1. Pb2SSe [R-3m, no. 166], pressurized to 4.5 GPa: GGA-PBEsol lattice parameter a 4.151 Å, c-axis lattice parameter 20.30 Å, calculated density 8.639 g/cm³, mean nearest-neighbor separation 2.914 Å, shortest S–neighbor distance in the first coordination shell 2.895 Å, longest S bond length in the first coordination shell 2.895 Å
2. Sn2SSe3 [P-3m1, no. 164], pressurized to 1.5 GPa: r2SCAN+D3(BJ) lattice parameter a 3.763 Å, c-axis lattice parameter 23.75 Å, calculated density 5.775 g/cm³, mean nearest-neighbor separation 2.659 Å, shortest S–neighbor distance in the first coordination shell 2.598 Å, longest S bond length in the first coordination shell 2.598 Å
3. Hf2N2O [C2/c, no. 15], under biaxial strain of -2% in the (001) plane: r²SCAN lattice parameter a 9.321 Å, unit cell dimension b 5.276 Å, c-axis lattice parameter 5.766 Å, calculated density 11.01 g/cm³, mean nearest-neighbor separation 2.056 Å, shortest O–neighbor distance in the first coordination shell 2.100 Å
4. W5Ti2 [Fmmm, no. 69]: GGA-PBEsol lattice parameter a 3.144 Å, unit cell dimension b 4.485 Å, c-axis lattice parameter 31.13 Å, calculated density 15.36 g/cm³, mean nearest-neighbor separation 2.714 Å, shortest W–neighbor distance in the first coordination shell 2.713 Å
5. galena (PbS) [Fm-3m, no. 225], pressurized to 6 GPa: r²SCAN lattice parameter a 5.805 Å, calculated density 8.124 g/cm³, mean nearest-neighbor separation 2.903 Å, shortest Pb–neighbor distance in the first coordination shell 2.903 Å, longest Pb bond length in the first coordination shell 2.903 Å, volumetric change -8.280 %; vs experiment: PbS (Fm-3m) at ambient pressure: a = 5.94 Å (300 K), density 7.5 g/cm³ (300 K)
6. PtPdSi2 [Pmn21], +1% uniaxial strain along [100]: GGA-PBEsol lattice parameter a 3.595 Å, unit cell dimension b 5.525 Å, c-axis lattice parameter 5.941 Å, calculated density 10.07 g/cm³, mean nearest-neighbor separation 2.422 Å, shortest Pt–neighbor distance in the first coordination shell 2.431 Å
7. Ru2GeSi [P21, no. 4], pressurized to 4.5 GPa: GGA-PBEsol lattice parameter a 4.724 Å, unit cell dimension b 4.731 Å, c-axis lattice parameter 4.738 Å, calculated density 9.499 g/cm³, mean nearest-neighbor separation 2.404 Å, shortest Si–neighbor distance in the first coordination shell 2.387 Å
8. ZrHf3O8 [Pm-3m, no. 221]: r²SCAN lattice parameter a 5.048 Å, calculated density 9.742 g/cm³, mean nearest-neighbor separation 2.183 Å
9. Al2YLaO6 [I-42m, no. 121], pressurized to 1.5 GPa: GGA-PBEsol lattice parameter a 5.243 Å, c-axis lattice parameter 7.524 Å, calculated density 6.065 g/cm³, mean nearest-neighbor separation 1.989 Å, shortest Al–neighbor distance in the first coordination shell 1.881 Å, longest Al bond length in the first coordination shell 1.893 Å
10. VMoS3Se [P3m1, no. 156], under biaxial strain of -2.4% in the (0001) plane: PBE+D3(BJ) lattice parameter a 3.103 Å, c-axis lattice parameter 12.04 Å, calculated density 5.326 g/cm³, mean nearest-neighbor separation 2.375 Å, shortest Mo–neighbor distance in the first coordination shell 2.377 Å, longest Mo bond length in the first coordination shell 2.509 Å
11. NiMnP [P-62m, no. 189]: GGA-PBEsol lattice parameter a 5.783 Å, c-axis lattice parameter 3.401 Å, calculated density 7.313 g/cm³, mean nearest-neighbor separation 2.234 Å, shortest Ni–neighbor distance in the first coordination shell 2.181 Å, longest Ni bond length in the first coordination shell 2.259 Å
12. Al3NPSb [Cm, no. 8], uniaxial strain ε = +0.5% along [100]: r²SCAN lattice parameter a 12.64 Å, unit cell dimension b 3.695 Å, c-axis lattice parameter 5.264 Å, calculated density 3.686 g/cm³, mean nearest-neighbor separation 2.120 Å, shortest P–neighbor distance in the first coordination shell 2.350 Å